crystal & space group & system & functional & net Bader charge of the Mg atom in the transition state [e] & transition-state magnesium magnetic moment [Bohr magnetons] & relaxation volume at the saddle point [Å³] & shortest Mg-C interatomic distance at the saddle point [Å] & shortest Mg-Mo interatomic distance at the saddle point [Å] \\
\hline
molybdenum hemicarbide (Mo$_2$C) & Pbcn & migration of the Mg interstitial, lattice constants a < c < b & r2SCAN & 1.54 & 0 & 15.7 & 2.21 & 2.34 \\